HSE run on TaNi3 [Pm-3n], neutral Ni vacancy, 32-atom cell finished: average DOS within approximately ±0.4 eV of the Fermi level = 0.504 states/eV per atom
HSE run on RbNaS [P4/nmm] finished: a-axis lattice constant = 4.704 angstrom, c = 7.588 angstrom, density ρ = 2.780 g/cm^3, average distance from each atom to its closest neighbor = 3.005 angstrom, smallest interatomic separation = 2.823 angstrom; vs experimental value: a = 4.711, c = 7.56 Å (anti-PbFCl)
r2SCAN+D3(BJ) run on La2VIr4Si3 [P-4m2], neutral Ir interstitial, 30-atom cell, from the pure elements (remark: doubtful: it includes the strain energy of another functional's geometry) finished: ΔEf = 2.45 eV
r2SCAN+D3(BJ) run on Cd2Zn3SSe4 [R3m], neutral Zn vacancy (site 1 of 3), 30-atom cell (remark: doubtful: the moment doesn't fit the electron count, so bands are partly filled on this k-mesh) finished: net μ_spin per cell = 0.836 μ_B, largest local spin magnetic moment μ_spin = 0.131 μ_B
r²SCAN run on Ba3Fe2InO9 [P-3m1], Cu substituting for Fe, 1 in 4 finished: a-axis lattice constant = 5.671 angstrom, c = 6.979 angstrom, mean dopant-site bond length (CN = 6) = 2.038 angstrom, change in average atomic volume = 0.491 %
HSEsol run on Sc₂Ag₂SnS₆ [C2/m] finished: CBM effective mass = 0.63 m_0
r2SCAN+rVV10 run on Ba2Fe2OS2F2 [I4/mmm], neutral O vacancy, 36-atom cell finished: average DOS within approximately ±0.4 eV of the Fermi level = 0.133 states/eV per atom, spin polarization near the Fermi level = -99.01 %, net μ_spin per cell = 30 μ_B, largest local spin magnetic moment μ_spin = 3.396 μ_B
r²SCAN run on Bi₅S₇ [C2/m] finished: a-axis lattice constant = 13.24 angstrom, lattice parameter b = 4.145 angstrom, c = 12.02 angstrom
r²SCAN run on ZrPt5As [P4/mmm], neutral Zr vacancy, 28-atom cell finished: average nearest-neighbor outward relaxation at the defect site = -0.034 angstrom, maximum host-atom displacement Δr_max = 0.043 angstrom
r2SCAN+rVV10 run on Sc₃FeC₄ [Immm], (100) surface, 5.0 Å film finished: average DOS within approximately ±0.2 eV of the Fermi level = 0.467 states/eV per atom, spin polarization near the Fermi level = 10.35 %, largest local spin magnetic moment μ_spin = 2.306 μ_B
r²SCAN run on Y₂Pt₃Pd₃ [Pmmm], Ag replacing Pt (Ag_Pt) (site 3 of 3), 1 in 12 finished: a-axis lattice constant = 4.056 angstrom, lattice parameter b = 4.104 angstrom, c = 8.297 angstrom, mean dopant-site bond length (CN = 12) = 2.923 angstrom, change in average atomic volume = 0.493 %
DD-r2SCANH run on InGa2Al3P6 [P3m1] finished: theoretical largest energy gap near the Fermi level = 2.162 eV, theoretical energy gap between occupied and unoccupied states = 2.162 eV
BEEF-vdW run on Sr₅Mg₄Zn [P4/mmm], (101) surface, 11.9 Å film (remark: doubtful: it includes the strain energy of another functional's geometry) finished: surface energy σ = 0.61 J m⁻²
SOGGA run on YGa₂AlN₄ [Pmm2], neutral Ga vacancy (V_Ga), 32-atom cell finished: net μ_spin per cell = 3.001 μ_B, largest local spin magnetic moment μ_spin = 0.472 μ_B
r2SCAN+D3(BJ) run on ZnTe [P3̄m1] finished: a-axis lattice constant = 4.268 angstrom, c = 7.151 angstrom
HSE run on Mg5Zn4Al4 [I4/m], (101) surface, 11.3 Å film finished: theoretical band gap = 0.00 eV